We ran PBE+D3(BJ) on Na2H3CO4F [#11] (+2% biaxial strain in the (010) plane, other dimensions held) and found that its electron effective mass is 0.59 m0.